DFT results

Mn at the Σ17 (410)[001] symmetric tilt grain boundary in fcc Cu, replacing Cu, 1.26 solute atoms per nm²
functional: r²SCAN
nearest-neighbor Mn-Cu distance (shortest): 2.64 angstrom
manganese solute charge by Bader partitioning: 0.83 e
solute-induced expansion normal to the boundary (relative to the clean boundary): 0.03 angstrom
manganese solute magnetic moment: 4.22 μB